Calculated properties

crystal  symmetry  case  method  result
Na$_{3}$H$_{6}$AsO$_{7}$  R3, No. 146  -  PBE  cell volume per atom 9.8 A^3/atom
ScZnAlO4  R3m  +1% biaxial strain in the (0001) plane  PET-OMAD-S (machine-learned potential)  strain-induced change in total energy 1.980 meV/atom; mean biaxial stress (tension positive) 2.883 GPa